Calculated properties

amorphous InGaZnO4 cooled from the melt at 3 K/ps, O atom (neighbours Ga at 1.91 Å (which has 5 O), Zn at 1.94 Å (3 O), In at 2.12 Å (5 O); 2.93 Å from the defect) at an O vacancy (charge +1; the missing O was bonded to 1 In, 1 Ga and 2 Zn; nearest metals Ga at 1.6 Å, In at 2.1 Å, Zn at 2.5 Å, Zn at 2.5 Å and Zn at 3.7 Å)
functional: HSE06 on r2SCAN geometries
remark: a learned potential made the glass; this form is never the stable one in HSE06
Ns↑ − Ns↓ in the atom's PAW sphere: 0.005 electrons
atomic p spin population (PAW sphere): 0.062 electrons